1. hexagonal BrGaSe (space group P6_3mc): HSE06+D3 E_form -0.81 eV/atom
2. orthorhombic BiN2SbTh2 (space group Pccm): r2SCAN E_form -1.42 eV/atom
3. LiSr2AlSi2 (space group Ibam): r2SCAN E_form -0.49 eV/atom
4. orthorhombic IO2Ta (space group Cmcm): r2SCAN+rVV10 E_form -2.37 eV/atom
5. Ta2Se (space group P4/nmm): r2SCAN E_form -0.53 eV/atom
6. orthorhombic Cs2SSe (space group Imm2): r2SCAN+rVV10 E_form -1.13 eV/atom
7. tetragonal Br5Cs3I2Pb2 (space group I4/mmm): r2SCAN+rVV10 E_form -1.49 eV/atom
8. Yb2PbH2 (space group I4/mmm): r2SCAN E_form -0.77 eV/atom
9. cubic FeGaRh2 (space group Fm-3m): PBE E_form -0.42 eV/atom
10. rhombohedral C2KO2Zr3 (space group R-3m): PBEsol E_form -1.81 eV/atom
11. tetragonal AsBaFZn (space group P4/nmm): r2SCAN+rVV10 E_form -2.14 eV/atom
12. orthorhombic HLiO7SrTa2 (space group Ama2): r2SCAN E_form -2.88 eV/atom
13. α-Tl2TeO3 (space group Pban): r2SCAN+rVV10 E_form -1.02 eV/atom
14. orthorhombic Br2CsInS (space group Cmce): r2SCAN+rVV10 E_form -1.33 eV/atom
15. 3R-zirconium dichloride: r2SCAN+D4 E_form -2.02 eV/atom; vs experiment: ZrCl2 (phase not stated): formation enthalpy = -502 kJ/mol (298.15 K)
16. LiPt2Cd (space group P4/mmm): r2SCAN E_form -0.43 eV/atom
17. monoclinic LuO6SbSr2 (space group P2_1/c): HSE06 E_form -2.75 eV/atom
18. rhombohedral As2HfSe2 (space group R-3m): r2SCAN+D4 E_form -0.92 eV/atom
19. monoclinic B2CuIr4 (space group C2/m): r2SCAN E_form -0.12 eV/atom
20. orthorhombic AlLaNi4 (space group Cmmm): r2SCAN E_form -0.42 eV/atom; vs experiment: AlLaNi4 (P6/mmm): formation enthalpy = -246.8 kJ/mol, or -0.4263 eV/atom (298 K)
21. orthorhombic B6Ho2LiNi2 (space group Cmmm): r2SCAN E_form -0.56 eV/atom
22. orthorhombic O5SeTi (space group Pnma): r2SCAN+rVV10 E_form -1.77 eV/atom
23. trigonal NiSbTe (space group P3m1): r2SCAN E_form -0.19 eV/atom
24. Sr2MgAl3 (space group P63/mmc): r2SCAN E_form -0.22 eV/atom
25. trigonal Ag6GaO2 (space group P-3m1), spin-unpolarized: r2SCAN E_form -0.60 eV/atom
26. orthorhombic O5SnTi2 (space group Pmmn): r2SCAN E_form -2.72 eV/atom
27. rhombohedral F6InTa (space group R-3): r2SCAN+rVV10 E_form -3.14 eV/atom
28. monoclinic Cu3Ga3S2Se4 (space group C2): HSE06 E_form -0.66 eV/atom
29. monoclinic B2MoO6 (space group Cm): r2SCAN+rVV10 E_form -2.28 eV/atom
30. trigonal HgMo2PbS4 (space group P3m1): r2SCAN E_form -0.68 eV/atom
31. cubic CuH3Li (space group Pm-3m): r2SCAN E_form -0.10 eV/atom
32. cubic CRh3Y (space group Pm-3m): r2SCAN E_form -0.55 eV/atom